Simulation summary

crystal; space group; case; functional; calculated lowest direct bandgap [eV]; measured
Na2KP(100) surface; Pmmn; 9.8 Å slab; HSE12; 1.069; -
CdSnAsSb; Cc; (010) surface, 17.9 Å film; HLE16; 0.530; -
SnAg2SSe2(010) surface; Cmc21; 7.2 Å slab; DFT-HSE06; 1.699; -
Tl2PdF6(110) surface; Fm-3m; 9.0 Å slab; DFT-HSE06; 3.750; -
In2BaTe4(100) surface; I422; 12.7 Å slab; HISS; 2.259; -
RbAu2PSe4; I222; (010) surface, 12.0 Å film; HISS; 3.021; -
Bi2Sb2Ga2Te9; C2/m; sheet, 1 layer; r²SCAN+rVV10; 0.570; -
Ga3AlP3Sb; R3m; (11-20) surface, 7.9 Å film; DFT-HSE06; 1.917; -
K2Li2ThS4; C2/m; -; DFT-HSE06; 3.531; -
CdHg4S2Se3; I-4m2; (100) surface, 8.5 Å film; DFT-HSE06; 1.452; -
SnAgBaNaSe4(100) surface; I-4; 3.7 Å slab; N12-SX; 2.861; -
Zn2MgS3(100) surface; Cmc21; 11.6 Å slab; DFT-HSE06; 4.014; -
AuKSe(010) surface; Cmcm; 12.2 Å slab; HSEsol; 2.780; -
α-MgCl2; R-3m; -; GW (G0W0@r²SCAN); 8.549; band gap = 9.2 eV
Ga4AlP5; R3m; (11-20) surface, 5.8 Å film; AM05; 0.548; -
AlGaSSe2(010) surface; Cc; 5.7 Å slab; DFT-r2SCAN; 2.138; -